Task: estimate the r2SCAN meta-GGA result for an interstitial Rh atom in gallium arsenide (GaAs) (q = -1) (remark: such values missed their lab check, which had only other elements; one k-point can split like atoms by about 0.3 eV).
Answer: initial-state Ga 2p core-level shift (CLS) in binding energy vs. pristine bulk, mean over 3 atoms 2.5 Å from the defect centre -0.59 eV, initial-state Ga 2p core-level shift (CLS) in binding energy vs. pristine bulk, mean over 3 atoms 3.3 Å from the defect centre -0.34 eV and initial-state Ga 2p core-level shift ΔEB with respect to the perfect crystal for the atom at 4.2 Å from the defect centre -0.20 eV